{"compound": "monoclinic SbSe3Y", "space_group": "#11", "system": "tin atom occupying an antimony lattice site (SnSb)", "method": "r²SCAN+rVV10 with HSE06 band edges", "emission width at 300 K (electron capture at charge 0) [eV]": 0.29}
{"compound": "Ag2GeTe2S", "space_group": "Cmc21", "system": "(110) surface, ending in GeTeS over Ag", "method": "r²SCAN+rVV10", "surface energy [J/m²]": 0.34}
{"compound": "Sr3GeO5", "space_group": "P4/ncc", "system": "O vacancy, site 4c at 0.25 0.25 0.21, in the growth that favours it most", "method": "r²SCAN with HSE06 band edges", "remark": "further charges may be stable", "formation energy with Fermi level in mid gap [eV]": 0.35}
{"compound": "diamond cubic Si", "space_group": "#227", "system": "platinum–tellurium defect pair (PtSi–TeSi)", "method": "hybrid DFT (HSE06)", "binding energy (positive if they attract) (Pt_Si(0) + Te_Si(+2) → Pt_Si–Te_Si(+2)) [eV]": 0.83, "binding energy (positive if they attract) (Pt_Si(0) + Te_Si(+1) → Pt_Si–Te_Si(+1)) [eV]": 1.30, "binding energy (positive if they attract) (Pt_Si(-1) + Te_Si(+1) → Pt_Si–Te_Si(0)) [eV]": 1.51}